First-principles data

Task: estimate the RPBE on r²SCAN geometries result for vacancy-assisted antimony migration in cubic TiN (No. 225) (occupying the N lattice site, associated with a missing N atom) (remark: not checked against measurements; activation energies built on it missed their lab check).
Answer: migration barrier (in all three dimensions) 2.74 eV and top of the highest hop in which the guest moves (above the lowest guest-vacancy pair) 2.02 eV

Q: What does r²SCAN+rVV10 with HSE06 band edges give for a magnesium-for-antimony substitution in orthorhombic Sb2Se3 (No. 62) (4c site, 6 Se neighbors, mean distance 2.95 Å, chemical potentials giving the lowest formation energy: Δμ(Mg) = -2.88 eV, Δμ(Sb) = -0.62 eV (elemental references)) (remark: not checked against measurements)?
A: The formation energy with Fermi level at valence band top (charge +1) is 0.54 eV, the formation energy with Fermi level at valence band top (charge -1) is 1.18 eV and the formation energy with Fermi level in mid gap is 0.48 eV.

Q: What does r²SCAN+rVV10 give for HCl-treated amorphous Al2O3 (bare before treatment, 14.4 HCl/nm² adsorbed) (cell area 1.11 nm²) (remark: a rebuilt layer, which a real surface needn't reach; from a provisional projection; one patch of a glass that a learned potential made)?
A: The mean H-O ICOHP (added H bonded to 1 O) is -8.80 eV and the mean H-O bond order ICOBI (added H bonded to 1 O) is 0.71.

Q: What does RPBE//rev-vdW-DF2 give for the reaction 12 ScSi(s) + Sc(Me-amd)3(g) → 7 ScH2(s) + 6 ScN(s) + 12 SiC(s) + 13/2 H2(g) (Me-amd: N,N'-dimethylacetamidinate) (remark: this method missed its lab check, putting depositions too far uphill)?
A: The electronic reaction energy is -10.32 eV, the reaction free energy with each gas at 1 bar (200 °C) is -14.07 eV, the reaction free energy with each gas at 1 bar (300 °C) is -14.22 eV and the reaction free energy with each gas at 1 bar (400 °C) is -14.41 eV.

Q: What does rev-vdW-DF2//r²SCAN+rVV10 give for the reaction O(g) → O(surface) on O-covered Au(111) at a coverage of 10.3 O atoms/nm², starting from the clean surface (cell area 0.87 nm²) (remark: r2SCAN+rVV10 missed its lab check; a rebuilt layer, which a real surface needn't reach)?
A: The mean reaction energy (from zero up to this coverage) is -3.25 eV.

Task: estimate the r²SCAN result for a complex of a niobium-for-hafnium substitution and a tin-for-hafnium substitution in monoclinic HfO2 (ground-state configuration in each charge state) (remark: the supercell may bias an open shell's anisotropy; not checked against measurements).
Answer: lowest principal value of the elastic dipole (positive if it expands the crystal) (charge 0) -2.8 eV, middle principal value of the elastic dipole (positive if it expands the crystal) (charge 0) -1.8 eV and highest principal value of the elastic dipole (positive if it expands the crystal) (charge 0) 1.2 eV

Task: estimate the ωB97M(2) with measured sublimation enthalpies and rev-vdW-DF2's formation energy of the solid result for the reaction Al(CH3CH(CH2)CH3)3(g) + NiCp(NO)(g) → NiAl(s) + 4/5 CpH(g) + CH3CH(CH3)CH3(g) + 2 CH3C(CH2)CH3(g) + CO(g) + 3/5 H2(g) + 1/2 N2(g) (remark: the same calculation in ωB97M-V missed its lab check).
Answer: reaction enthalpy at 298 K -1.63 eV

Task: estimate the TASK on r²SCAN geometries result for Si-site-doped SiGe (F-43m) with 3.7×10²⁰ V atoms per cm³ (1.56% of that sublattice) (neutral dopants arranged periodically in an ordered alloy, fixed undoped r2SCAN cell, without spin-orbit interaction) (remark: not checked against measurements).
Answer: band velocity relative to the undoped band's (corrected for the array's band folding, at the Fermi surface) 0.78, spectral weight kept by the unfolded band (at the Fermi surface) 77 %, share of the band on V (at the Fermi surface) 13 % and share of the band on the replaced atom before doping (at the Fermi surface) 0.6 %

Q: What does DD-r²SCAN give for Ag on Zr's site in monoclinic ZrO2 (P21/c) (net spin 1 μB at charge -2 and 0 μB at charge -3) (remark: the host also self-traps holes; such values missed their lab check)?
A: The emission width at 0 K (hole capture at charge -3) is 0.43 eV.

Task: estimate the PW6B95-D3(BJ)//ωB97X-D3(BJ) result for the reactant complex of the gas-phase protolysis Si(CH3)3(N(CH3)2) + CH3C(O)OH → Si(CH3)3(OC(CH3)(O)) + HN(CH3)2 (singlet) (remark: not checked against measurements).
Answer: enthalpy at 298 K relative to the separated reactants -40.4 kJ/mol

Q: What does harmonic transition-state theory on rev-vdW-DF2 give for the reaction SiH3CH3* → CH3* + SiH3* on Ni-terminated δ-Ni2Si(100) (axes b < a < c) precovered with 5.7 CO per nm² (A = 1.05 nm²) (remark: this method missed its lab check on clean surfaces' barriers; the layer rearranges into a higher form than its reference, and a lower one may exist; only an estimate, as no saddle converged)?
A: The log10 of the forward rate constant in s⁻¹ (200 °C) is -7.0, the log10 of the forward rate constant in s⁻¹ (300 °C) is -3.6, the log10 of the forward rate constant in s⁻¹ (400 °C) is -1.3, the log10 of the backward rate constant in s⁻¹ (300 °C, per site at unit coverages) is -0.1 and the log10 of the reaction probability per collision from the gas (300 °C, if the layer doesn't block it) is -8.5.

Task: estimate the HSE06 result for a nitrogen-on-gallium antisite in GaN (charge -2, spin 1, about C1 symmetry, nucleus: Ga with 4 N at 1.91 to 1.93 Å, 2.69 Å from the atom with the most spin) (remark: the state is in doubt; the ground state is unsure; the isotropic part lacks core polarization).
Answer: isotropic ⁶⁹Ga hyperfine coupling a 146 MHz and axial ⁶⁹Ga hyperfine coupling b (A∥ = a + 2b) 11.7 MHz

Q: What does r²SCAN give for an In atom (bonded to 5 O and 1 H; to 6 O without the defect; 2.09 Å from the defect) at an O vacancy holding one H (charge +1; as H on metal; the missing O was bonded to 2 In and 1 Ga; nearest metals Ga at 1.9 Å, In at 2.3 Å, In at 2.6 Å, In at 3.2 Å and In at 3.4 Å) in amorphous In-Ga-O with In:Ga = 2:1 (remark: such values missed their lab check, which had only other elements; a learned potential made the glass)?
A: The quadrupole coupling C_Q of ¹¹⁵In is 211 MHz and the field-gradient asymmetry η is 0.77.

Task: estimate the HSE06 result for a complex of a fluorine-for-oxygen substitution and interstitial hydrogen in α-quartz SiO2 (No. 154) (net spin moment: 1 μB for charge +1, 0 μB for charge 0) (remark: one charge is never the lowest (negative U)).
Answer: mass-weighted displacement ΔQ between the charge states (+1/0) 5.58 amu^½ Å and largest displacement of an atom between the charge states (+1/0) 0.74 Å

Task: estimate the HSE06 result for a complex of a magnesium-for-silicon substitution and interstitial oxygen in 4H-SiC (4H polytype, charge +1, spin 1/2, on the quasi-cubic site of Si, about C1 symmetry, nucleus: O with 1 C at 1.31 Å, 1 Si at 1.70 Å and 1 Mg at 1.99 Å, part of the defect, 2.96 Å from the atom with the most spin) (remark: rough, as it's sensitive to the k-mesh).
Answer: isotropic ¹⁷O hyperfine coupling a -0.79 MHz and axial ¹⁷O hyperfine coupling b (A∥ = a + 2b) -1.12 MHz

Task: estimate the rev-vdW-DF2 result for a cluster of 3 Mn atoms on a MoSe2 monolayer (lowest-energy isomer identified, without surface reaction) (remark: the same calculation in r2SCAN+rVV10 missed its lab check; rests on an intact structure that is metastable against reacting with the surface).
Answer: binding energy per atom against isolated adatoms (positive if bound) 0.77 eV, energy to detach one atom as an isolated adatom 1.52 eV and binding energy per atom against free atoms (positive if bound) 1.50 eV

Q: What does ωB97M(2) with measured sublimation enthalpies and rev-vdW-DF2's formation energy of the solid give for the reaction TiCpCl3(g) + 7/2 SiH3CH3(g) → TiSi2(s) + 3/2 SiCl2(g) + 17/4 C2H2(g) + 35/4 H2(g) (remark: the same calculation in ωB97M-V missed its lab check)?
A: The reaction enthalpy at 298 K is 13.50 eV.

Task: estimate the r²SCAN result for Sc at the [1-10] Σ19 (116) symmetric tilt grain boundary in bcc Mo (one impurity atom per 0.61 nm²) (remark: this method missed its lab check).
Answer: segregation energy from a substitutional site in bulk Mo (negative if bound) (most stable site) -1.27 eV

Task: estimate the ωB97X-D3(BJ) result for gaseous Ru(CO)4(PH3)⁻ (doublet, in loosely held pieces, anion of: tetracarbonyl(phosphine)ruthenium).
Answer: Hirshfeld charge on the Ru atom 0.07 e and Hirshfeld spin population on the Ru atom 0.29

Task: estimate the r²SCAN on HSE06 geometries result for a tungsten-for-gallium substitution in GaP (charge +1, spin 1, about Td symmetry, nucleus: Ga with 4 P at 2.36 to 2.37 Å, 7.71 Å from the atom with the most spin, mean of 12 alike).
Answer: net spin on the atom (in its Voronoi cell) 0.002 electrons

Q: What does r²SCAN-D4//ωB97X-D3(BJ) give for the protolytic cleavage of a ligand from ReCl5 by HN(CH3)2 yielding Re(N(CH3)2)Cl4 and HCl in the gas phase (remark: the same calculation in ωB97M-V missed its lab check on activation energies; strong spin-orbit coupling is left out)?
A: The activation enthalpy at 298 K (from separated reactants, triplet path) is -5.2 kJ/mol.

Q: What does HSE06 ΔSCF on r²SCAN geometries give for an In atom (with a share of the trapped electrons; neighbours O at 2.08, 2.08 and 2.15 Å; nearest metal In at 2.97 Å; 2.36 Å from the defect) at an O vacancy holding one H (charge -1; as H on metal; the missing O was bonded to 4 In; nearest metals In at 1.7 Å, In at 2.4 Å, In at 2.4 Å, In at 2.8 Å and Zn at 3.4 Å) in amorphous In-Zn-O with In:Zn = 5:1 (remark: not checked against measurements; a learned potential made the glass; metals trap two of the electrons, and in HSE06 such forms are almost never as stable as charge +1; without the cell's charged background, about 0.2 eV higher per unit of positive charge)?
A: The core-level In 3d binding-energy shift (relative to its element's mean in the defect-free film) is -0.29 eV.

Q: What does rev-vdW-DF2 give for CH3N(CH3)CH2CHCH2/NiSi(010) (Ni/Si-terminated, axis convention b < a < c) (remark: this method missed its lab check on binding energies)?
A: The harmonic free energy of adsorption at 10 Pa (200 °C) is -1.27 eV, the harmonic free energy of adsorption at 10 Pa (300 °C) is -0.94 eV and the harmonic free energy of adsorption at 10 Pa (400 °C) is -0.62 eV.

Q: What does HSE06 ΔSCF on r²SCAN geometries give for an O atom (of a hydroxyl; neighbours In at 2.17 Å (which has 6 O), Ga at 2.28 Å (6 O), In at 2.35 Å (5 O); H at 0.979 Å; 0.98 Å from the defect) at interstitial H (charge -1; as a hydroxyl; nearest metals In at 2.5 Å, In at 2.7 Å, In at 2.8 Å, Ga at 2.8 Å and Ga at 2.9 Å) in a-InGaZnO (In:Ga:Zn = 10:1:1) (remark: a learned potential made the glass; it may ionize in a larger cell; metals trap two of the electrons, and in HSE06 such forms are almost never as stable as charge +1; without the cell's charged background, about 0.2 eV higher per unit of positive charge)?
A: The core-level O 1s binding-energy shift (relative to its element's mean in the defect-free film) is 0.91 eV.

Task: estimate the optB88-vdW on rev-vdW-DF2 geometries result for an ordered monolayer of the phosphonic acid C8H19O3P (R-PO(OH)2 → RPO3H* + H*, R = octyl, H* on a surface anion) on clean (100) facet of MgO (remark: not checked against measurements; a small difference, which magnifies errors).
Answer: reaction energy per added molecule (on going from 3.25 to 3.79 per nm², negative if favourable) -3.1 eV

Q: What does r²SCAN on r²SCAN+rVV10 geometries give for an N atom (in C8H24N4Ta; bonded to 2 C and Ta; one of 2 alike) of the adsorbed product of the step Ta(NMe2)5 → Ta(NMe2)4* + NMe2* on bare Ir(111) (coverage 0.98 per nm²) (remark: the product may have lower forms; a charge-transfer final state, so the main line may lie higher)?
A: The Bader charge of N (with the core hole, counting its charge) is -1.18 e and the adsorbate's gain of Bader electrons with the core hole (which overstates the charge transfer) is 0.83.

Q: What does r²SCAN give for V_O–F complex near the a-HfO2/a-InGaZn4O7 interface (1.0 Å deep in a-HfO2, measured from interface 1) (remark: one site in one model; the defect moves or rebonds away from this site; a lower structure may be missing; not checked against measurements)?
A: The binding energy (positive if bound) relative to interstitial F 4.1 Å into the amorphous HfO2 (Fermi level at the VBM of amorphous InGaZn4O7) is 0.35 eV.

Task: estimate the r²SCAN result for vacancy-assisted lithium migration in cubic RuTi (No. 221) (Ti-site species + V_Ti pair, chemical-potential range cut off by elemental precipitation or spontaneous vacancies, stability against other compounds not imposed) (remark: this method missed its lab check; may not be converged with the cell's size; an upper bound; diffusion in real samples may be far faster).
Answer: activation energy of diffusion with equilibrium vacancies (Ru-rich) 5.19 eV and activation energy of diffusion with equilibrium vacancies (Ti-rich) 6.89 eV

Q: What does r²SCAN+rVV10 on rescaled r²SCAN geometries give for P at a vacancy trap on the Al sublattice of cubic Mo3Al (No. 223) (P coordinated by 12 Mo, vacancy formation energy included, P from PH3 releasing H2, removed Al referenced to elemental Al) (remark: not checked against measurements)?
A: The solution energy (without zero-point energy) is -0.05 eV and the solution energy (with zero-point energy from r2SCAN) is -0.24 eV.

Q: What does binary-encounter-Bethe (BEB) theory on Hartree-Fock orbitals with an ωB97M-V threshold give for gaseous BMe2(Me-amd) (name: (N,N'-dimethylacetamidinato)dimethylborane) (remark: not checked against measurements)?
A: The total electron-impact ionization cross section at 10 eV is 0.355 Å², the total electron-impact ionization cross section at 12 eV is 0.946 Å², the total electron-impact ionization cross section at 15 eV is 2.62 Å², the total electron-impact ionization cross section at 20 eV is 7.17 Å², the total electron-impact ionization cross section at 30 eV is 14.3 Å² and the total electron-impact ionization cross section at 50 eV is 20.4 Å².

Q: What does r²SCAN+rVV10 give for a freestanding (110) film of cubic-phase CeO2 (fluorite, space group Fm-3m) with a thickness of 8 cation layers (1 × (2 N replacing 3 O) per surface in a 42 Å² cell) (remark: not checked against measurements)?
A: The mean bond length in cation layer 1 (counted from the surface, mean of both faces) is 2.198 Å, the mean bond length in cation layer 2 (counted from the surface, mean of both faces) is 2.348 Å, the mean bond length in cation layer 3 (counted from the surface, mean of both faces) is 2.363 Å and the mean bond length in cation layer 4 (counted from the surface, mean of both faces) is 2.348 Å.

Task: estimate the ωB97M-V/SMD//B3LYP-D4 result for the transition structure of aqueous Si-Ge bond scission by water in the SiH2(GeH3)-GeH3 cluster representing SiGe (no further explicit waters, etchant at 1 mol/L, direct path with no adduct; at this point: Si-O forms, Si-Ge breaks and H transfer).
Answer: Si-Ge Wiberg bond order (bond to the leaving group) 0.31, intrinsic atomic orbital charge on the central Si 0.72 e, intrinsic atomic orbital charge on the leaving Ge -0.27 e and Si-O Wiberg bond order (forming bond) 0.49